## InGaZnO₄ (space group R3m) doped with 3.1×10²¹ cm⁻³ Ti on 25% of the Zn sites, crystal with Ga and Zn in separate layers, periodic array of neutral dopants, at the undoped r2SCAN lattice, site symmetry m, no spin-orbit coupling
HSE06 on r²SCAN geometries results
remark: not checked against measurements; another form is close in energy, and other methods may prefer it; the valence band edge is ill-defined
mean energy of the lowest Ti d majority-channel level in the conduction band above the VB edge: 2.84 eV
bottom of the lowest majority-spin Ti d level in the conduction band, above the valence band edge: 2.80 eV
upper edge of the lowest majority-spin Ti d band in the conduction band, above the VBM: 2.89 eV
lowest majority-spin Ti d-level occupancy in the CB: 100 %
localization on Ti of the lowest majority-spin Ti d level in the CB: 85 %